DFT results

Q: What does r²SCAN give for Bi2 Mn1 Te4 (space group R-3m)?
A: The r2SCAN saturation magnetization μ_0M_s is 0.00 T.